DFT results

HSE predicts that model 2 of the a-SiO2/a-InGaZnO4 interface with a nearby O vacancy and added H (z = 0.5 Å into amorphous InGaZnO4, with z = 0 at interface 2) (remark: one site in one model; the glass itself may hold the carrier; the passivant doesn't stay bonded at the defect; includes a wider rearrangement of the stack; this method missed its lab check) has a thermodynamic charge-state transition energy (+3/+1) measured from the valence band top of amorphous InGaZnO4 of 2.58 eV. HSE gives an O vacancy near the interface of amorphous Al2O3 on amorphous InGaZnO4 (0.2 Å into the amorphous InGaZnO4 from interface 1, at a site bonded to 1 Al + 1 Ga + 1 Zn) (remark: one site in one model; a metastable level; the glass itself may hold the carrier; this method missed its lab check) a thermodynamic charge-state transition energy (+1/0) measured from the valence band top of amorphous InGaZnO4 of 2.12 eV, a CTL (+1/0) depth below the a-InGaZnO4 CBM of 0.51 eV, a thermodynamic charge-state transition energy (+1/0) measured from the valence band top of amorphous Al2O3 of 1.73 eV and a CTL (+1/0) depth below the a-Al2O3 CBM of 3.71 eV.